## In2Ga2PAs3 (Fmm2)
RS-DDH results
calculated largest E_g near the Fermi energy: 0.634 eV
calculated energy gap between occupied and unoccupied states: 0.634 eV

## Ge5Si11 (P3m1), neutral v_Ge center (site 2 of 5), 64-atom host supercell
hybrid DFT (HSE06) results
calculated energy gap between occupied and unoccupied states: 0.091 eV

## La4Ir3Cu (Pmm2), neutral Cu_Ir center (site 2 of 3), pure-element reservoirs, 32-atom supercell
DFT-PBEsol results
E_form: 0.59 eV

## Ga2Te2S3 (C2/m)
rev-vdW-DF2 results
harmonic mean of the directional hole effective masses: 0.193 m_e
Hill-averaged shear modulus G_H: 12.22 GPa
Hill Young's modulus E_H: 30.85 GPa
highest zone-center phonon frequency of the computed cell: 317.1 cm^-1
Poisson's ratio (Hill): 0.263

## La2PTe (R-3m), neutral H_i center, pure-element reservoirs, 28-atom supercell
DFT-PBEsol results
E_form: -0.20 eV

## ZnAl2Se2S2 (P-42m)
SevenNet-l3i5 (machine-learned potential) results
bulk elastic modulus: 47 GPa

## ScNbB3 (Cmcm), neutral v_B center (site 1 of 3), pure-element reservoirs, 50-atom supercell
DFT (r2SCAN) results
E_form: 3.27 eV

## CaAgCuSi2 (100) (I-4m2), 6.2 Å thick film
DFT-PBEsol results
density of states within about 0.2 eV of the Fermi energy: 0.343 states/eV per atom